* B₃N₂P (P3m1), S_{P}, substitution level 1/4: r²SCAN+rVV10 (remark: doubtful: it includes the strain energy of another functional's geometry) substitution energy 1.10 eV
* TiTaGe2Si2 (F222), (110) surface, 6.3 Å film: DFT-r2SCAN specific surface energy 1.72 J/m2